Calculated properties

Si (space group Fd-3m, cubic), interstitial Li at the 30° Shockley partial, Burgers vector 1/6⟨112⟩, line along ⟨110⟩, glide plane (111), core structure: glide set, with its core atoms paired along the line, one defect per 15.4 Å of line
functional: dielectric-dependent r2SCAN hybrid on r2SCAN geometries
remark: the same calculation in r2SCAN missed its lab check
defect–dislocation binding energy for q = +1, positive for attraction: 0.48 eV

InP (space group F-43m, cubic), Ti on In's site at the P core of the 90° Shockley partial, Burgers vector 1/6⟨112⟩, line along ⟨110⟩, glide plane (111), core structure: glide set, with the double-period reconstruction, one defect per 16.7 Å of line
functional: HSE06 on r2SCAN geometries
remark: the same calculation in r2SCAN missed its lab check in Si
defect–dislocation binding energy for q = 0, positive for attraction: 0.20 eV
defect–dislocation binding energy for q = +1, positive for attraction: 0.15 eV